DFT results

Task: estimate the r2SCAN+rVV10 result for a Ti atom (in Br2Ti; bonded to 2 Br, and to 2 O of the surface) of the adsorbed product of the step O-H* + O-TiBr3* → (O)2TiBr2* + HBr (earlier: TiBr4 binds at O-H and loses Br as HBr) on hydroxylated anatase TiO2(001), with 4.7 terminal OH per nm² (coverage 0.78 per nm²) (remark: the real surface's full reconstruction is left out; the product may have lower forms).
Answer: bond length Ti-Br 2.37 Å, bond length Ti-O (to the surface) 1.76 Å and height above the adsorbate-free surface's top heavy atom 1.1 Å